DFT results

We ran RPBE on an undercoordinated C atom with three Si neighbours near the interface of 4H-SiC/SiO2 on the polar faces of the 4H-SiC (0.8 Å into the 4H-SiC from interface 2, the C face, (000-1), of 4H-SiC against SiO2, total charge 0, reaction: C-H → bare C + H on a nearby anion) (remark: one path at one site in one model; the same calculation in HSE06 missed its lab check) and found that its forward barrier is 2.55 eV, its reverse barrier is 0.06 eV and its reaction energy (final less initial state) is 2.49 eV.
We ran r²SCAN-D4//ωB97X-D3(BJ) on gaseous Ni(CH3)Cp (remark: the singlet is spin-contaminated, so the true gap may be twice this) and found that its energy of the singlet relative to the triplet is 29.3 kJ/mol.
When an O atom (bonded to 2 Ga and 1 Zn at 1.81 to 2.07 Å) in amorphous Ga-Zn oxide (Ga:Zn = 2:1) (defect-free, quenched sample 2) is calculated with LAK on r²SCAN geometries (remark: such values missed their lab check; a learned potential made the glass), the quadrupole coupling C_Q of ¹⁷O is 4.89 MHz.
When C2H2_ad → CHC_ad + H_ad on δ-Ni2Si (100) (Ni-terminated, axes b < a < c) is calculated with harmonic transition-state theory on optB88-vdW//rev-vdW-DF2 (remark: the same calculation in rev-vdW-DF2 missed its lab check on barriers), the log10 of the forward rate constant in s⁻¹ (200 °C) is 2.8, the log10 of the forward rate constant in s⁻¹ (300 °C) is 4.7, the log10 of the forward rate constant in s⁻¹ (400 °C) is 6.1, the log10 of the backward rate constant in s⁻¹ (300 °C, per site at unit coverages) is 7.2 and the log10 of the reaction probability per collision from the gas (300 °C) is 0.0.
When H absorbed interstitially just under the (100) surface of Pd (most stable subsurface site at depths of 2.15 to 4.3 Å, 1.6 H per nm²) is calculated with RPBE on rescaled rev-vdW-DF2 geometries (remark: the same calculation in rev-vdW-DF2 missed its lab check on pure metals), the absorption energy (H taken from gaseous ½ H2, negative if exothermic) is 0.06 eV and the energy relative to H on the surface is 0.37 eV.
We ran HSEsol on W on In's site next to a vacancy of Zn in InGaZnO4 (P2/m) (with its cations ordered, in its lowest form at each charge) (remark: not checked against measurements) and found that its relaxation volume (charge +2, Fermi level at the valence band top) is 0.4 Å³ and its relaxation volume (charge +2, Fermi level at the conduction band bottom) is 7.6 Å³.
We ran BEEF-vdW on rev-vdW-DF2 geometries on an ordered monolayer of the amine C12H27N (R-NH2 → RNH2*, R = dodecyl) on pristine Co(0001) (grafting density 4.76 molecules/nm², 1 per simulation cell) (remark: not checked against measurements; uncertain by about 0.2 μB) and found that its change in the ferromagnetic slab's spin moment on coating is -0.3 μB per molecule.
When (cyclopentadienyl)tris(dimethylamido)hafnium adsorbed on a full inhibitor layer of iodoethane (bound by EtI → C2H5* + I*; 2.7 per nm²), less one molecule per cell, on bare Cu(111) (1.48 nm² cell) is calculated with transition-state theory on optB88-vdW//r²SCAN+rVV10 (remark: not checked against measurements; with estimated vibrations), the Arrhenius activation energy of molecular desorption (250 °C) is 1.13 eV, the log10 of the rate constant of molecular desorption in s⁻¹ (150 °C) is 5.6, the log10 of the rate constant of molecular desorption in s⁻¹ (250 °C) is 8.2 and the log10 of the rate constant of molecular desorption in s⁻¹ (350 °C) is 10.0.